Computed values

compound; method; result
O–Si⁴⁺–O hop of P in a-SiO2 (model D, site 128, θ(Si–O–Si) = 150°, 133°); r²SCAN (CP2K, relaxed, force limit: 0.015); site energy difference (final site minus initial site) -1.79 eV
Σ27(552) Mo GB with S_i in cavity 1; r²SCAN (VASP, on a learned potential's structure, cutoff ev: 450, mesh ang: 32, semicore: True); "grain boundary segregation energy per defect -2.67 eV; grain boundary excess energy 1.09 J/m²"
O/Ag(111) at +0.5% strain; the mean of r²SCAN and BEEF-vdW; "O chemisorption energy at 1/4 ML -0.38 eV; differential O chemisorption energy (1/4 → 1/2 ML) 0.57 eV; differential O adsorption energy from 1/2 to 1 ML 1.58 eV; ΔΦ at 1/4 ML 1.19 eV; ω⊥ of adsorbed O at θ = 1/4 ML 359 cm^-1; energy of surface–subsurface layer interchange in the presence of chemisorbed O 0.00 eV atom⁻¹"
Sb migration along the Si⁰-Si¹⁺-O pathway at the Si(001)/SiO2 interface (model B, entry 66: Si-Si bond length 2.44 Å, Si-O-Si bond angle 167°); HSE06 (VASP, on a learned potential's structure, mesh: 2); E_f (relative to the atom in c-Si) 2.87 eV
a (10-11) grain boundary in Ru with O for its tight atom; r²SCAN (VASP, on a learned potential's structure, coarse mesh); "grain boundary segregation energy per defect -1.37 eV; grain boundary excess energy -1.08 J/m²"
germanium migrating across the O–Si(IV)–O unit around site 79 in SiO2 glass (model A, 137° and 138° Si–O–Si bridges); HSE06 (VASP, on relaxed structures, arrangements: 2, test path: True); migration energy barrier 0.92 eV
As for Ge in plane 4 (site 6, with 2 Ge and 2 Si as neighbours) at a contact of amorphous Ti0.50(Si,Ge)0.50 on Si0.5Ge0.5, wide sample 6; HSE06+SOC; "dopant segregation energy referenced to the bulk -0.78 eV; change in electron barrier height (ΔΦB,n) -0.503 eV"
sodium migrating across the O–Si(IV)–O unit around site 90 in SiO2 glass (model A, 141° and 158° Si–O–Si bridges); DFT-HSE06; migration energy barrier 0.92 eV